Compound & Space group & Case & Theory & Calculated energy band gap [eV] \\
\hline
Sc$_6$Sn$_2$C & No. 164 & fixed Sc$_6$Sn$_2$O cell & HSE & 0.00 \\
LaN & No. 194 & - & HSE & 1.29 \\
Al$_4$BAs$_3$Sb$_2$ & No. 8 & fixed Ga$_4$BAs$_3$Sb$_2$ cell & HSE & 1.25 \\
Ti3Ta2NbC6 & P-3m1 & - & r²SCAN & 0.00 \\
BeZnSnSiP$_4$ & No. 82 & fixed BeCdSnSiP$_4$ cell & HSE & 1.64 \\
SnSi$_5$ & No. 44 & - & HSE & 0.82 \\
Ge9C & R3m & +0.8% uniaxial strain along [0001] & r2SCAN+rVV10 & 0.00 \\
SrSc2O4 & Fd-3m & - & GGA-PBEsol & 3.53 \\